r2SCAN+rVV10 predicts that a two-dimensional structure of brucite-type H2CoO2 (layer count 2) has a net magnetic moment of 0.6 μB per atom.